First-principles data

Al3Ir2NiHf2Sc (0 1 0) in #38, terminated by half a plane of Al, with Ir beneath and, on the other side, terminated by half a plane of Al, with ScNiAl beneath by r²SCAN → averaged surface energy E_surf 2.09 J/m2, half the trace of the mean surface stress tensor (tensile positive) 0.9 N/m
C12H12BIN8Pb in P-1, (1-11) surface, ending in H (out of BC3NH3) over C (out of C2N2H), H (out of NH), CH, H (out of PbCH2), half a plane of N, PbCH (out of PbCH2), C, C, N (out of NH), CN2H (out of C2N2H), NH, C2H, BC3NH2 (out of BC3NH3) and CN2H2I by r2SCAN+rVV10 → shift of the outer H atoms toward the vacuum, relative to the slab midplane -0.03 angstrom
AlBiBa2S5 (0 1 0) in #36, S-terminated, with Bi beneath, from the bulk band edges by r2SCAN+rVV10 → IP 5.63 eV
VNb2O6 in #136 by r²SCAN → net magnetic moment μ 0.00 Bohr magnetons per atom
zinc-blende ZnTe, N atom occupying a Te lattice site paired with an Al atom occupying a Zn lattice site by HSE → binding energy (positive means attraction) for Al_Zn (q = +1) + N_Te (q = -1) → (Al_Zn–N_Te) (q = 0) 0.89 eV
HoCrO4 (holmium chromate) in #98, neutral vacant O site, O-rich conditions by r2SCAN+U → change in the non-4f part of the net moment 2 μ_B
BaGe4O9 in P321, Ge vacancy, site 6g at 0.15 0.66 0.59 by r2SCAN with HSE06 band edges → number of unpaired electrons (q = -3) 1, number of unpaired electrons (q = -4) 0.00
Zn2CaAs2 (10-11) in #164, Zn-terminated, with As beneath by r²SCAN → surface energy σ 0.48 J/m2
Ga3Sc9O2 (10-11) in #164, Sc3Ga3-terminated, with Sc6O2 beneath by r²SCAN → vacuum work function 3.07 eV
Bi2Se3 (bismuth triselenide) in #11, (1 0 -1) face, Se-terminated, with Se and Bi beneath by r2SCAN+rVV10 → surface energy σ 0.35 J/m2
ordered In1.5Ga0.5O3 in #148, vacant In site by r2SCAN with HSE06 band edges → (0/+1) level relative to the valence band maximum 1.36 eV, (0/+1) level's depth below the conduction band minimum 1.64 eV, (-3/-2) level relative to the valence band maximum 2.09 eV, (-3/-2) level's depth below the conduction band minimum 0.91 eV
B2 ScCu in Pm-3m, (100) surface, ending in Sc over Cu by r²SCAN → vacuum work function 3.49 eV
Cr3ScMg2S8 (01-12) in #166, terminated by half a plane of Mg, with S beneath, from the bulk band edges by HSE → electron affinity (EA) 3.89 eV
CaP (calcium monophosphide) in #189, vacant Ca site, Wyckoff position 3g (0.64, 0, 0.5), chemical potential limit giving the lowest defect formation energy by r2SCAN with HSE06 band edges (remark: further charges may be stable) → formation energy with the Fermi level at midgap 1.75 eV
Ag2NO3Br in #62, F atom occupying an O lattice site, 4c site (0.29, 0.25, 0.71), in equilibrium with the host's decomposition products by r2SCAN with HSE06 band edges (remark: By its imaginary polar vibration the perfect crystal would distort at 0 K, and these numbers are for the undistorted form) → formation energy (charge +1, Fermi level at VBM) 1.31 eV, formation energy (charge 0, Fermi level at VBM) 1.55 eV, formation energy (charge -1, Fermi level at VBM) 2.59 eV
SrZrO3 in Pnma, Cr on Zr's site by HSE → (+1/+2) level relative to the valence band maximum 0.56 eV, (+1/+2) level's depth below the conduction band minimum 4.75 eV, (0/+1) level relative to the valence band maximum 1.12 eV, (0/+1) level's depth below the conduction band minimum 4.19 eV, (-1/0) level relative to the valence band maximum 1.76 eV, (-1/0) level's depth below the conduction band minimum 3.56 eV